1. Cs2TaNbO6 (space group R3m): PET-OMAD-S (machine-learned potential) (remark: doubtful: the cell is unstable against strain in DFT) elastic modulus C11 174.2 GPa, elastic modulus C12 56.25 GPa, elastic modulus C13 13.12 GPa, elastic modulus C33 190.5 GPa, elastic modulus C44 10.22 GPa
2. Sr3AlO4F (space group I4/mcm): AK13 computed Eg (direct) 6.167 eV
3. Rb2K3AgO2Te (space group Pmm2): AM05 conduction-band effective mass 0.52 m_e
4. cubic La₃CoSn (space group Pm3̄m, No. 221), (111)-plane biaxial strain: +1.6%, cell clamped out of plane: r²SCAN average DOS within approximately ±0.2 eV of the Fermi level 0.689 states/eV per atom, E(ε) − E(0) 5.861 meV atom⁻¹, average in-plane stress (tensile positive) 1.911 GPa
5. orthorhombic Y₂O₃ (yttrium sesquioxide) (space group Pbcn, No. 60): PBEsol low-frequency dielectric constant 19.3; vs observed: Y2O3 (cubic, Ia-3): static permittivity 15
6. trigonal Cu₂HfP₂ (space group P3̄m1, No. 164), external pressure of 8 GPa: HSE06 average volume per atom 14.6 Å3/atom
7. cubic Ta₂WIr (space group Fm3̄m, No. 225): r²SCAN lowest zone-centre optic mode frequency (negative when imaginary) 138.8 cm⁻¹
8. tetragonal Rb₂KTcO₄ (space group I4̄, No. 82), external pressure of 10 GPa: HSE06 computed bandgap 2.48 eV